| compound | symmetry | case | functional | average coefficient of linear thermal expansion between 300 K and 2400 K from MD simulations using a universal machine-learning potential [×10⁻⁶ K⁻¹] |
|---|---|---|---|---|
| monoclinic Eu1 La1 O6 Sc1 Zr1 | #4 | temperature: 2400 | PET-OMat | 14.9 |
| monoclinic Ce1 O6 Sr2 Zr1 | #14 | temperature: 2400 | PET-OMat | 15.5 |